Relaxed structures from a DFT study of Ni(Me-amd)2 adsorbed on Ni/Si-terminated NiSi(111) precovered with 2.6 N(CH3)2 per nm²

They can include metastable forms and reference structures, such as a clean host or a free molecule. Learned potentials proposed many of the starting structures, and made any amorphous part.

A slab (C16H42N8Ni57Si64), relaxed in rev-vdW-DF2 with the first 68 atoms held:
187
Lattice="12.7812 0 0 -2.3901 12.0786 0 0 0 27.5" pbc="T T F"
Si 12.391 1.375 6
Si 5.402 4.395 6
Si 11.195 7.415 6
Si 4.207 10.434 6
Ni 7.761 0.351 6.214
Ni 0.773 3.371 6.214
Ni 6.566 6.391 6.214
Ni -0.422 9.41 6.214
Si 2.795 2.331 6.349
Si 8.588 5.351 6.349
Si 1.6 8.37 6.349
Si 7.393 11.39 6.349
Si 8.068 2.721 6.425
Si 1.08 5.741 6.425
Si 6.873 8.76 6.425
Si -0.115 11.78 6.425
Ni 10.09 1.681 6.56
Ni 3.102 4.701 6.56
Ni 8.895 7.721 6.56
Ni 1.907 10.74 6.56
Si 5.46 0.657 6.774
Si 11.253 3.677 6.774
Si 4.265 6.697 6.774
Si 10.058 9.716 6.774
Ni 4.741 2.824 7.511
Ni 10.534 5.844 7.511
Ni 3.546 8.863 7.511
Ni 9.339 11.883 7.511
Ni 1.213 1.257 7.78
Ni 7.007 4.277 7.78
Ni 0.018 7.296 7.78
Ni 5.811 10.316 7.78
Si 7.483 0.404 8.517
Si 0.494 3.424 8.517
Si 6.288 6.443 8.517
Si -0.701 9.463 8.517
Ni 8.646 2.4 8.731
Ni 1.658 5.42 8.731
Ni 7.451 8.439 8.731
Ni 0.463 11.459 8.731
Si 10.668 1.36 8.866
Si 3.16 1.75 8.942
Si 3.68 4.379 8.866
Si 8.953 4.77 8.942
Si 9.473 7.399 8.866
Si 1.965 7.789 8.942
Si 2.485 10.419 8.866
Si 7.758 10.809 8.942
Ni 5.182 0.71 9.077
Ni 10.975 3.73 9.077
Ni 3.987 6.749 9.077
Ni 9.78 9.769 9.077
Si 6.345 2.706 9.291
Si -0.643 5.725 9.291
Si 5.15 8.745 9.291
Si -1.838 11.765 9.291
Ni -0.167 1.853 10.028
Ni 5.627 4.873 10.028
Ni -1.362 7.892 10.028
Ni 4.432 10.912 10.028
Ni 9.087 0.286 10.296
Ni 2.099 3.305 10.296
Ni 7.892 6.325 10.296
Ni 0.903 9.345 10.296
Si 8.368 2.453 11.033
Si 1.38 5.472 11.033
Si 7.173 8.492 11.033
Si 0.185 11.512 11.033
Ni 9.482 4.456 11.208
Ni 3.757 1.451 11.267
Ni 2.542 7.455 11.269
Ni 8.335 10.506 11.281
Si 5.762 0.349 11.416
Si 11.485 3.386 11.392
Si 4.053 3.828 11.415
Si 9.816 6.852 11.435
Si 10.394 9.464 11.445
Si 2.862 9.806 11.419
Si 11.021 0.785 11.491
Ni 6.056 2.701 11.523
Si 4.558 6.379 11.487
Ni -0.964 5.758 11.555
Ni 4.867 8.742 11.554
Ni -2.119 11.796 11.575
Si 1.453 1.683 11.726
Si 6.034 10.775 11.747
Si 0.247 7.753 11.758
Si 7.182 4.745 11.889
Ni 7.714 0.898 12.622
Ni 0.597 3.917 12.569
Ni 6.506 6.963 12.602
Ni -0.43 9.902 12.595
Ni 8.778 8.435 12.825
Ni 1.745 11.283 12.811
Ni 9.962 2.362 12.918
Ni 2.961 5.292 12.903
Si 9.204 4.469 13.524
Si 3.334 1.135 13.643
Ni 4.501 3.229 13.565
Ni 3.336 9.45 13.621
Ni 11.457 0.431 13.745
Ni 10.318 6.56 13.658
Si 2.196 7.35 13.666
Si 7.944 10.446 13.653
Si 6.575 2.439 13.805
Ni 1.001 1.409 13.888
Si 2.282 3.299 13.942
Si -0.539 5.445 13.941
Ni -0.155 7.659 13.943
Si 5.334 8.545 13.855
Ni 5.63 10.75 13.92
Si 3.662 11.824 13.894
Si 11.935 2.722 14.026
Si 10.73 8.961 13.979
Ni 6.884 4.707 14.211
Si 8.137 6.706 14.204
Si 1.15 9.571 14.311
Si 9.28 0.609 14.369
Si 4.507 5.265 14.603
Si -2.045 11.312 14.662
Ni 5.925 6.893 15.118
N 11.948 4.144 15.433
H 9.861 3.872 15.776
H 1.263 4.37 15.764
H 8.407 8.938 16.018
N 9.093 0.838 16.121
N 7.987 6.894 16.059
N 1.119 9.79 16.063
H 1.582 11.843 16.113
N 7.297 4.701 16.206
H 7.036 0.377 16.302
H 3.638 3.013 16.28
C 0.328 4.283 16.34
C 10.749 4.268 16.289
H 11.146 1.237 16.379
H 0.872 1.404 16.381
N 4.012 5.067 16.407
N -1.723 11.399 16.387
H 6.32 2.878 16.466
H 10.581 5.33 16.536
H 0.479 7.831 16.506
C 8.507 8.092 16.715
H -1.647 9.328 16.706
C 1.761 10.928 16.697
C 7.829 5.739 16.796
N 4.959 7.131 16.761
H 2.861 10.799 16.8
C 7.971 0.293 16.871
C 10.293 0.833 16.941
H 0.209 5.209 16.93
H 2.204 8.117 16.854
C 1.195 8.585 16.876
H 5.672 9.081 16.893
H 8.015 2.869 16.966
H 0.398 3.42 17.021
C 7.094 3.477 16.964
C 3.629 3.807 17.04
H 9.575 7.982 16.959
C 0.919 0.562 17.089
H 5.731 11.302 17.125
H 10.902 3.689 17.215
C 4.218 6.142 17.214
C -1.707 10.263 17.281
H 8.182 11.885 17.268
H 2.625 3.839 17.492
C 5.099 8.375 17.507
H 1.926 0.567 17.552
H 7.944 8.33 17.63
H 4.126 8.85 17.721
H 1.345 11.08 17.71
H 7.851 0.844 17.825
H 4.345 3.521 17.831
H 0.178 0.727 17.9
H 10.137 1.442 17.854
H 0.946 8.82 17.928
H 10.164 10.239 17.919
H 6.77 3.666 18.002
H -0.833 10.303 17.954
C 8.252 5.731 18.241
H 9.077 6.429 18.424
H 2.556 5.823 18.549
H 5.636 8.231 18.464
H 8.572 4.729 18.55
C 3.607 6.145 18.59
H 7.411 6.032 18.89
H 3.649 7.137 19.05
H 4.136 5.438 19.251

A slab (C16H42N8Ni57Si64), relaxed in rev-vdW-DF2 with the first 68 atoms held:
187
Lattice="12.7812 0 0 -2.3901 12.0786 0 0 0 27.5" pbc="T T F"
Si 12.391 1.375 6
Si 5.402 4.395 6
Si 11.195 7.415 6
Si 4.207 10.434 6
Ni 7.761 0.351 6.214
Ni 0.773 3.371 6.214
Ni 6.566 6.391 6.214
Ni -0.422 9.41 6.214
Si 2.795 2.331 6.349
Si 8.588 5.351 6.349
Si 1.6 8.37 6.349
Si 7.393 11.39 6.349
Si 8.068 2.721 6.425
Si 1.08 5.741 6.425
Si 6.873 8.76 6.425
Si -0.115 11.78 6.425
Ni 10.09 1.681 6.56
Ni 3.102 4.701 6.56
Ni 8.895 7.721 6.56
Ni 1.907 10.74 6.56
Si 5.46 0.657 6.774
Si 11.253 3.677 6.774
Si 4.265 6.697 6.774
Si 10.058 9.716 6.774
Ni 4.741 2.824 7.511
Ni 10.534 5.844 7.511
Ni 3.546 8.863 7.511
Ni 9.339 11.883 7.511
Ni 1.213 1.257 7.78
Ni 7.007 4.277 7.78
Ni 0.018 7.296 7.78
Ni 5.811 10.316 7.78
Si 7.483 0.404 8.517
Si 0.494 3.424 8.517
Si 6.288 6.443 8.517
Si -0.701 9.463 8.517
Ni 8.646 2.4 8.731
Ni 1.658 5.42 8.731
Ni 7.451 8.439 8.731
Ni 0.463 11.459 8.731
Si 10.668 1.36 8.866
Si 3.16 1.75 8.942
Si 3.68 4.379 8.866
Si 8.953 4.77 8.942
Si 9.473 7.399 8.866
Si 1.965 7.789 8.942
Si 2.485 10.419 8.866
Si 7.758 10.809 8.942
Ni 5.182 0.71 9.077
Ni 10.975 3.73 9.077
Ni 3.987 6.749 9.077
Ni 9.78 9.769 9.077
Si 6.345 2.706 9.291
Si -0.643 5.725 9.291
Si 5.15 8.745 9.291
Si -1.838 11.765 9.291
Ni -0.167 1.853 10.028
Ni 5.627 4.873 10.028
Ni -1.362 7.892 10.028
Ni 4.432 10.912 10.028
Ni 9.087 0.286 10.296
Ni 2.099 3.305 10.296
Ni 7.892 6.325 10.296
Ni 0.903 9.345 10.296
Si 8.368 2.453 11.033
Si 1.38 5.472 11.033
Si 7.173 8.492 11.033
Si 0.185 11.512 11.033
Ni 3.727 1.437 11.223
Ni 2.558 7.461 11.221
Ni 9.515 4.464 11.267
Ni 8.326 10.504 11.253
Si 5.765 0.366 11.412
Si 11.022 0.803 11.43
Si 11.569 3.419 11.415
Si 9.849 6.827 11.383
Si 10.389 9.454 11.398
Si 2.841 9.837 11.437
Ni 6.023 2.723 11.545
Si 4.019 3.839 11.48
Si 4.559 6.382 11.493
Ni 4.841 8.757 11.549
Ni -0.888 5.771 11.616
Ni -2.14 11.788 11.554
Si 6.027 10.781 11.749
Si 1.405 1.732 11.78
Si 0.275 7.762 11.789
Si 7.184 4.753 11.909
Ni 7.698 0.925 12.623
Ni 6.509 6.975 12.6
Ni -0.451 9.95 12.619
Ni 0.717 3.948 12.699
Ni 9.913 2.325 12.823
Ni 8.784 8.414 12.785
Ni 1.751 11.359 12.81
Ni 2.984 5.365 13.013
Si 3.358 1.279 13.524
Ni 11.474 0.419 13.633
Si 9.201 4.387 13.607
Ni 10.324 6.443 13.563
Si 2.295 7.498 13.562
Si 7.945 10.439 13.612
Ni 4.507 3.348 13.675
Ni 3.315 9.565 13.679
Si 6.559 2.485 13.829
Si 5.306 8.607 13.818
Si 11.832 2.78 13.919
Si 10.704 8.854 13.915
Ni 5.62 10.803 13.919
Si -1.758 11.397 13.913
Si 3.652 11.934 13.948
Ni 1.015 1.579 13.979
Ni -0.127 7.665 13.992
Si -0.569 5.303 14.074
Si 8.195 6.729 14.175
Si 9.307 0.611 14.337
Si 2.336 3.431 14.298
Ni 6.934 4.756 14.265
Si 1.119 9.656 14.366
Si 4.658 5.445 14.615
Ni 6.089 7.083 15.104
N -0.087 6.304 15.602
H 2.005 5.99 15.697
N 1.714 2.608 15.846
H 3.378 1.283 16.018
N 8.091 7.023 16.035
H 8.243 9.105 15.983
N 9.207 0.81 16.093
H 10.633 6.393 16.057
N 0.976 10.012 16.085
H 11.299 0.986 16.231
H 0.011 3.813 16.221
N 7.497 4.809 16.239
H 7.134 0.464 16.333
C 1.182 6.321 16.339
H -1.052 9.48 16.275
H 3.018 10.467 16.29
H 4.336 3.297 16.454
N 4.278 5.371 16.46
C 2.47 1.576 16.567
H 6.719 2.906 16.567
C -1.184 6.372 16.582
H 1.838 0.68 16.679
C 0.666 3.101 16.736
H 1.4 7.35 16.68
N 5.148 7.47 16.729
C 8.528 8.279 16.651
H 8.469 3.02 16.784
C 8.041 5.864 16.787
H 9.622 8.321 16.785
H 5.78 9.446 16.795
C 8.07 0.415 16.907
C 10.432 0.772 16.872
C -0.221 9.863 16.884
C 2.089 10.492 16.877
C 7.516 3.549 16.962
H 0.048 2.259 17.087
C 4.119 4.107 17.162
H 1.132 5.665 17.226
C 4.453 6.477 17.227
H -1.084 7.275 17.206
H 1.931 11.531 17.235
H 11.621 5.487 17.251
H -0.541 10.827 17.329
H 5.795 11.461 17.292
H 8.203 11.85 17.333
C 5.28 8.722 17.451
H 2.763 1.921 17.577
H 1.1 3.587 17.633
H 3.101 3.966 17.554
H 8.036 8.437 17.621
H 10.398 1.516 17.694
H -0.048 9.162 17.729
H 4.307 9.15 17.738
H 7.978 1.077 17.789
H 2.222 9.857 17.779
H 7.356 3.674 18.046
H 4.83 4.024 18.002
C 8.622 5.842 18.177
H 9.245 4.946 18.311
H 9.238 6.723 18.382
H 5.884 8.605 18.372
C 3.877 6.545 18.618
H 3.16 5.74 18.809
H 3.365 7.508 18.763
H 7.821 5.8 18.934
H 4.674 6.488 19.378

A slab (C16H42N8Ni57Si64), relaxed in rev-vdW-DF2 with the first 68 atoms held:
187
Lattice="12.7812 0 0 -2.3901 12.0786 0 0 0 27.5" pbc="T T F"
Si 12.391 1.375 6
Si 5.402 4.395 6
Si 11.195 7.415 6
Si 4.207 10.434 6
Ni 7.761 0.351 6.214
Ni 0.773 3.371 6.214
Ni 6.566 6.391 6.214
Ni -0.422 9.41 6.214
Si 2.795 2.331 6.349
Si 8.588 5.351 6.349
Si 1.6 8.37 6.349
Si 7.393 11.39 6.349
Si 8.068 2.721 6.425
Si 1.08 5.741 6.425
Si 6.873 8.76 6.425
Si -0.115 11.78 6.425
Ni 10.09 1.681 6.56
Ni 3.102 4.701 6.56
Ni 8.895 7.721 6.56
Ni 1.907 10.74 6.56
Si 5.46 0.657 6.774
Si 11.253 3.677 6.774
Si 4.265 6.697 6.774
Si 10.058 9.716 6.774
Ni 4.741 2.824 7.511
Ni 10.534 5.844 7.511
Ni 3.546 8.863 7.511
Ni 9.339 11.883 7.511
Ni 1.213 1.257 7.78
Ni 7.007 4.277 7.78
Ni 0.018 7.296 7.78
Ni 5.811 10.316 7.78
Si 7.483 0.404 8.517
Si 0.494 3.424 8.517
Si 6.288 6.443 8.517
Si -0.701 9.463 8.517
Ni 8.646 2.4 8.731
Ni 1.658 5.42 8.731
Ni 7.451 8.439 8.731
Ni 0.463 11.459 8.731
Si 10.668 1.36 8.866
Si 3.16 1.75 8.942
Si 3.68 4.379 8.866
Si 8.953 4.77 8.942
Si 9.473 7.399 8.866
Si 1.965 7.789 8.942
Si 2.485 10.419 8.866
Si 7.758 10.809 8.942
Ni 5.182 0.71 9.077
Ni 10.975 3.73 9.077
Ni 3.987 6.749 9.077
Ni 9.78 9.769 9.077
Si 6.345 2.706 9.291
Si -0.643 5.725 9.291
Si 5.15 8.745 9.291
Si -1.838 11.765 9.291
Ni -0.167 1.853 10.028
Ni 5.627 4.873 10.028
Ni -1.362 7.892 10.028
Ni 4.432 10.912 10.028
Ni 9.087 0.286 10.296
Ni 2.099 3.305 10.296
Ni 7.892 6.325 10.296
Ni 0.903 9.345 10.296
Si 8.368 2.453 11.033
Si 1.38 5.472 11.033
Si 7.173 8.492 11.033
Si 0.185 11.512 11.033
Ni 3.689 1.438 11.239
Ni 2.523 7.486 11.245
Ni 9.537 4.444 11.28
Ni 8.336 10.5 11.272
Si 5.732 0.379 11.401
Si 4.031 3.821 11.433
Si 4.581 6.433 11.409
Si 9.818 6.837 11.437
Si 2.835 9.856 11.444
Si 11.011 0.811 11.49
Ni 6.039 2.733 11.549
Si 11.545 3.353 11.508
Ni -0.956 5.728 11.544
Si 10.356 9.402 11.483
Ni -2.169 11.753 11.518
Ni 4.864 8.777 11.56
Si 6.048 10.763 11.722
Si 7.246 4.721 11.752
Si 0.222 7.769 11.772
Si 1.37 1.733 11.894
Ni 7.708 0.864 12.536
Ni 0.723 3.959 12.598
Ni 6.541 6.911 12.602
Ni -0.544 10.011 12.723
Ni 2.974 5.415 12.82
Ni 1.742 11.415 12.84
Ni 8.756 8.355 12.893
Ni 9.961 2.291 13.004
Si 3.404 1.399 13.579
Ni 4.542 3.454 13.629
Ni 10.291 6.42 13.622
Si 2.111 7.447 13.605
Ni 3.322 9.48 13.61
Si 7.931 10.366 13.634
Ni 11.453 0.322 13.709
Si 9.171 4.342 13.657
Si -1.619 11.666 13.748
Si -0.421 5.63 13.803
Si 6.459 2.315 13.87
Ni 6.837 4.573 13.91
Si 4.928 5.814 13.928
Si 5.226 8.339 13.902
Ni 5.612 10.579 13.86
Si 3.722 11.854 13.919
Ni -0.194 7.833 13.955
Ni 1.093 1.789 14.224
Si 2.399 3.7 14.204
Si 9.173 0.493 14.325
Si 8.111 6.556 14.31
Si 10.499 8.664 14.338
Si 1.17 9.722 14.343
Si 11.571 2.406 14.689
Ni 0.268 4.05 15.095
H 8.122 9.414 15.925
H 4.088 0.042 16.005
N 8.63 0.649 16
H 8.419 2.748 16.019
N 10.19 9.028 16.029
N 2.374 3.858 16.065
H 2.864 5.885 16.065
N 7.915 6.587 16.06
N 1.413 10.021 16.08
N 1.63 1.683 16.173
H 5.948 7.355 16.192
H 9.835 5.765 16.314
H 6.311 10.644 16.35
H -0.309 11.712 16.389
H 0.393 0.061 16.546
N 11.226 2.37 16.548
H 1.504 7.947 16.456
H 11.084 0.295 16.616
H 6.985 1.852 16.603
C 8.097 1.862 16.582
H -0.647 8.47 16.553
C 8.96 9.475 16.634
C 1.962 11.25 16.623
C 3.001 5.01 16.715
H 3.067 11.203 16.679
C 1.404 0.395 16.801
C 2.256 2.669 16.761
N -0.58 4.443 16.754
H 0.223 6.354 16.825
C 6.706 6.858 16.812
C 5.984 11.57 16.842
H 4.086 4.865 16.853
C 8.92 5.956 16.894
C 1.812 8.896 16.915
C -1.532 8.925 17.011
H 2.914 8.863 17.047
H 9.038 10.514 17.004
H 4.905 11.464 17.056
H 6.26 5.923 17.214
C 11.089 1.135 17.316
C 11.499 3.476 17.292
H 8.555 4.991 17.307
H -1.235 9.91 17.421
C -0.305 5.663 17.492
H 8.707 8.839 17.504
H 8.432 1.976 17.635
H 2.535 5.226 17.688
H 6.927 7.517 17.675
H 1.585 11.418 17.651
H -1.221 6.17 17.83
H 9.174 6.611 17.753
H 6.504 11.657 17.819
H 1.503 0.408 17.898
H 10.164 1.095 17.904
H 10.922 8.297 17.863
H 1.347 8.968 17.919
H 11.934 1.016 18.015
C 2.893 2.594 18.12
H 3.941 2.924 18.054
H 0.331 5.475 18.378
H 2.881 1.579 18.526
C 11.038 3.551 18.724
H 2.387 3.264 18.834
H 10.163 2.917 18.904
H 10.781 4.583 18.991
H 11.84 3.225 19.409

A slab (C16H42N8Ni57Si64), relaxed in rev-vdW-DF2 with the first 68 atoms held:
187
Lattice="12.7812 0 0 -2.3901 12.0786 0 0 0 35" pbc="T T F"
Si 12.391 1.375 6
Si 5.402 4.395 6
Si 11.195 7.415 6
Si 4.207 10.434 6
Ni 7.761 0.351 6.214
Ni 0.773 3.371 6.214
Ni 6.566 6.391 6.214
Ni -0.422 9.41 6.214
Si 2.795 2.331 6.349
Si 8.588 5.351 6.349
Si 1.6 8.37 6.349
Si 7.393 11.39 6.349
Si 8.068 2.721 6.425
Si 1.08 5.741 6.425
Si 6.873 8.76 6.425
Si -0.115 11.78 6.425
Ni 10.09 1.681 6.56
Ni 3.102 4.701 6.56
Ni 8.895 7.721 6.56
Ni 1.907 10.74 6.56
Si 5.46 0.657 6.774
Si 11.253 3.677 6.774
Si 4.265 6.697 6.774
Si 10.058 9.716 6.774
Ni 4.741 2.824 7.511
Ni 10.534 5.844 7.511
Ni 3.546 8.863 7.511
Ni 9.339 11.883 7.511
Ni 1.213 1.257 7.78
Ni 7.007 4.277 7.78
Ni 0.018 7.296 7.78
Ni 5.811 10.316 7.78
Si 7.483 0.404 8.517
Si 0.494 3.424 8.517
Si 6.288 6.443 8.517
Si -0.701 9.463 8.517
Ni 8.646 2.4 8.731
Ni 1.658 5.42 8.731
Ni 7.451 8.439 8.731
Ni 0.463 11.459 8.731
Si 10.668 1.36 8.866
Si 3.16 1.75 8.942
Si 3.68 4.379 8.866
Si 8.953 4.77 8.942
Si 9.473 7.399 8.866
Si 1.965 7.789 8.942
Si 2.485 10.419 8.866
Si 7.758 10.809 8.942
Ni 5.182 0.71 9.077
Ni 10.975 3.73 9.077
Ni 3.987 6.749 9.077
Ni 9.78 9.769 9.077
Si 6.345 2.706 9.291
Si -0.643 5.725 9.291
Si 5.15 8.745 9.291
Si -1.838 11.765 9.291
Ni -0.167 1.853 10.028
Ni 5.627 4.873 10.028
Ni -1.362 7.892 10.028
Ni 4.432 10.912 10.028
Ni 9.087 0.286 10.296
Ni 2.099 3.305 10.296
Ni 7.892 6.325 10.296
Ni 0.903 9.345 10.296
Si 8.368 2.453 11.033
Si 1.38 5.472 11.033
Si 7.173 8.492 11.033
Si 0.185 11.512 11.033
Ni 3.724 1.441 11.253
Ni 9.516 4.461 11.254
Ni 2.529 7.481 11.253
Ni 8.321 10.5 11.252
Si 5.744 0.367 11.429
Si 11.536 3.387 11.428
Si 4.55 6.407 11.428
Si 10.342 9.426 11.428
Si 11.022 0.787 11.476
Si 4.034 3.807 11.476
Si 9.827 6.827 11.476
Si 2.839 9.847 11.477
Ni 6.053 2.738 11.577
Ni -0.935 5.758 11.577
Ni 4.858 8.778 11.577
Ni -2.13 11.797 11.577
Si 1.437 1.714 11.758
Si 7.229 4.734 11.759
Si 0.242 7.754 11.758
Si 6.034 10.774 11.758
Ni 7.69 0.886 12.582
Ni 0.702 3.905 12.579
Ni 6.496 6.925 12.582
Ni -0.493 9.944 12.58
Ni 9.925 2.342 12.855
Ni 2.938 5.361 12.854
Ni 8.73 8.381 12.855
Ni 1.742 11.401 12.857
Si 3.371 1.391 13.631
Si 9.162 4.41 13.632
Si 2.175 7.428 13.632
Si 7.968 10.449 13.63
Ni 11.49 0.447 13.693
Ni 4.501 3.469 13.694
Ni 10.294 6.487 13.694
Ni 3.305 9.507 13.696
Ni 1.038 1.603 13.927
Si 6.432 2.342 13.949
Ni 6.831 4.624 13.93
Si -0.558 5.358 13.949
Ni -0.157 7.639 13.927
Si 5.236 8.38 13.948
Ni 5.636 10.661 13.928
Si -1.75 11.4 13.948
Si 11.881 2.818 13.987
Si 4.893 5.839 13.989
Si 10.687 8.856 13.988
Si 3.699 11.878 13.992
Si 9.263 0.603 14.311
Si 2.273 3.625 14.311
Si 8.066 6.646 14.315
Si 1.077 9.661 14.313
N 9.034 0.908 16.011
H 9.627 2.93 15.954
N 2.03 3.937 16.007
H 2.665 5.947 15.956
N 7.829 6.964 16.012
H 8.473 8.973 15.956
N 0.835 9.965 16.012
H 1.463 11.977 15.966
H 1.429 1.952 16.397
H 7.221 4.983 16.415
H 0.271 7.969 16.406
H 6.098 10.986 16.406
C 9.361 2.151 16.682
C 2.372 5.175 16.681
C 8.186 8.2 16.682
C 1.116 11.219 16.682
C 1.632 2.892 16.935
C 7.439 5.922 16.947
C 0.408 8.927 16.933
C 6.292 11.928 16.943
H 0.206 11.613 17.178
H 8.498 2.515 17.273
H 1.506 5.557 17.256
H 7.328 8.586 17.267
H 10.217 2.019 17.375
H 3.214 5.028 17.388
H 9.034 8.047 17.38
H -0.56 9.186 17.408
H 7.766 0.109 17.509
H 0.709 3.175 17.478
H 6.527 6.214 17.505
H 1.9 11.089 17.455
H 2.428 2.702 17.684
H 8.245 5.73 17.685
H 1.158 8.78 17.737
H 7.109 11.754 17.674
H 10.632 10.285 19.282
H 9.04 9.644 19.734
C 9.854 10.304 20.066
H -0.13 10.681 20.087
H 9.451 11.335 20.118
C -0.172 10.974 21.145
H 6.754 9.545 21.168
H -0.359 12.06 21.184
N 10.362 9.843 21.334
H 7.382 7.895 21.395
H 0.81 10.786 21.598
C 6.929 8.759 21.918
C -1.256 10.228 21.863
H 5.947 8.441 22.303
N 7.785 9.262 22.963
Ni 9.646 9.586 23.073
N -1.257 9.869 23.15
H 0.701 10.408 23.736
C -0.324 10.342 24.138
C 7.794 8.831 24.227
H 5.791 8.046 24.39
H -0.596 11.341 24.533
H 7.075 6.902 24.847
N 8.914 9.285 24.802
C 6.767 7.959 24.885
H -0.301 9.645 24.988
H 9.961 7.79 25.899
H 6.647 8.232 25.942
C 9.449 8.763 26.035
H 10.186 9.471 26.441
H 8.665 8.626 26.798

A slab (C8H24N4Ni56Si64), relaxed in rev-vdW-DF2 with the first 68 atoms held:
156
Lattice="12.7812 0 0 -2.3901 12.0786 0 0 0 27.5" pbc="T T F"
Si 12.391 1.375 6
Si 5.402 4.395 6
Si 11.195 7.415 6
Si 4.207 10.434 6
Ni 7.761 0.351 6.214
Ni 0.773 3.371 6.214
Ni 6.566 6.391 6.214
Ni -0.422 9.41 6.214
Si 2.795 2.331 6.349
Si 8.588 5.351 6.349
Si 1.6 8.37 6.349
Si 7.393 11.39 6.349
Si 8.068 2.721 6.425
Si 1.08 5.741 6.425
Si 6.873 8.76 6.425
Si -0.115 11.78 6.425
Ni 10.09 1.681 6.56
Ni 3.102 4.701 6.56
Ni 8.895 7.721 6.56
Ni 1.907 10.74 6.56
Si 5.46 0.657 6.774
Si 11.253 3.677 6.774
Si 4.265 6.697 6.774
Si 10.058 9.716 6.774
Ni 4.741 2.824 7.511
Ni 10.534 5.844 7.511
Ni 3.546 8.863 7.511
Ni 9.339 11.883 7.511
Ni 1.213 1.257 7.78
Ni 7.007 4.277 7.78
Ni 0.018 7.296 7.78
Ni 5.811 10.316 7.78
Si 7.483 0.404 8.517
Si 0.494 3.424 8.517
Si 6.288 6.443 8.517
Si -0.701 9.463 8.517
Ni 8.646 2.4 8.731
Ni 1.658 5.42 8.731
Ni 7.451 8.439 8.731
Ni 0.463 11.459 8.731
Si 10.668 1.36 8.866
Si 3.16 1.75 8.942
Si 3.68 4.379 8.866
Si 8.953 4.77 8.942
Si 9.473 7.399 8.866
Si 1.965 7.789 8.942
Si 2.485 10.419 8.866
Si 7.758 10.809 8.942
Ni 5.182 0.71 9.077
Ni 10.975 3.73 9.077
Ni 3.987 6.749 9.077
Ni 9.78 9.769 9.077
Si 6.345 2.706 9.291
Si -0.643 5.725 9.291
Si 5.15 8.745 9.291
Si -1.838 11.765 9.291
Ni -0.167 1.853 10.028
Ni 5.627 4.873 10.028
Ni -1.362 7.892 10.028
Ni 4.432 10.912 10.028
Ni 9.087 0.286 10.296
Ni 2.099 3.305 10.296
Ni 7.892 6.325 10.296
Ni 0.903 9.345 10.296
Si 8.368 2.453 11.033
Si 1.38 5.472 11.033
Si 7.173 8.492 11.033
Si 0.185 11.512 11.033
Ni 3.72 1.424 11.225
Ni 2.536 7.485 11.246
Ni 8.33 10.491 11.246
Ni 9.513 4.468 11.262
Si 5.748 0.369 11.422
Si 11.528 3.381 11.415
Si 4.568 6.41 11.427
Si 9.818 6.851 11.446
Si 11.027 0.775 11.478
Si 4.029 3.795 11.488
Si 10.355 9.426 11.461
Si 2.84 9.852 11.453
Ni -2.131 11.778 11.544
Ni 6.051 2.729 11.571
Ni -0.94 5.756 11.562
Ni 4.864 8.777 11.562
Si 1.43 1.723 11.796
Si 7.213 4.742 11.769
Si 0.24 7.762 11.759
Si 6.042 10.772 11.752
Ni 0.701 3.913 12.53
Ni 7.692 0.884 12.585
Ni 6.505 6.938 12.626
Ni -0.552 9.958 12.749
Ni 2.945 5.369 12.848
Ni 1.748 11.407 12.837
Ni 9.926 2.327 12.852
Ni 8.765 8.394 12.895
Si 3.407 1.384 13.617
Si 9.131 4.368 13.621
Ni 10.296 6.417 13.616
Si 2.171 7.425 13.62
Ni 3.33 9.506 13.64
Si 8.005 10.459 13.619
Ni 11.525 0.484 13.699
Ni 4.516 3.475 13.712
Si -1.624 11.606 13.843
Ni 6.822 4.616 13.938
Si -0.545 5.351 13.928
Ni -0.16 7.61 13.915
Si 5.258 8.414 13.896
Ni 5.647 10.678 13.918
Ni 1.066 1.741 14.002
Si 6.453 2.348 13.951
Si 11.87 2.862 13.993
Si 4.886 5.842 14.001
Si 3.696 11.878 13.99
Si 2.315 3.607 14.249
Si 9.284 0.58 14.316
Si 8.131 6.619 14.302
Si 10.592 8.696 14.273
Si 1.137 9.634 14.3
N 9.076 0.863 16.02
H 9.883 2.808 16.005
N 7.903 6.707 16.03
N 10.414 8.986 15.99
N 1.139 9.891 16.025
H 8.771 10.317 16.005
H -0.04 11.645 16.008
H 6.769 8.485 16.076
H 9.254 5.137 16.427
H -0.913 7.511 16.417
H 2.282 8.159 16.434
H 5.927 11.006 16.383
C 0.717 11.142 16.627
C 9.469 2.076 16.712
C 6.967 7.596 16.693
C 9.585 9.969 16.657
H 1.57 11.844 16.753
C 8.461 5.707 16.93
H 6 7.1 16.912
C -1.532 8.259 16.936
C 2.005 9.114 16.902
C 6.14 11.942 16.924
H 10.161 10.865 16.968
H 2.939 9.662 17.139
H 8.6 2.539 17.217
H 7.689 4.996 17.282
H 7.582 0.21 17.381
H 10.24 1.864 17.479
H -0.855 8.936 17.486
H 9.131 9.528 17.563
H 0.281 10.961 17.627
H 10.616 7.733 17.675
H 7.393 7.94 17.653
H 6.854 11.723 17.742
H 8.902 6.2 17.815
H 1.485 8.896 17.853
